Compound, Case, Method, Remark, Molecular adsorption energy (negative if bound) [eV]
clean (0001) surface of ruthenium, "(cyclopentadienyl)tris(dimethylamido)hafnium adsorbed on a full inhibitor layer of benzotriazole (bound by benzotriazole → C6H5N3*; 1.9 per nm²), 1.57 nm² surface unit cell", r2SCAN+rVV10, not checked against measurements, -1.18